Task: estimate the HSE06 on r²SCAN geometries result for an O atom (bonded to 1 In and 2 Zn; 3.18 Å from the defect) at an O vacancy holding two H (charge 0; as two H on metals; the missing O was bonded to 2 In and 2 Zn; nearest metals Zn at 2.1 Å, In at 2.2 Å, Zn at 2.6 Å, In at 3.2 Å and Ga at 3.4 Å) in InGaZnO4 in a low-density amorphous state at 5.24 g/cm³ (remark: such values missed their lab check; a learned potential made the glass; includes a lasting rearrangement of the glass).
Answer: ¹⁷O quadrupole coupling constant (C_Q) 4.75 MHz